Computed values

DFT-PBE run on Si4GeC3 (P-43m), +1% biaxial strain in the (001) plane (remark: doubtful) finished: electronic density of states near the Fermi level (within about 0.2 eV) = 0.116 states/eV per atom
PW91 run on famatinite-type Cu3AsSe4, +1.5% biaxial strain in the (100) plane, other dimensions held finished: electronic density of states near the Fermi level (within about 0.2 eV) = 0.480 states/eV per atom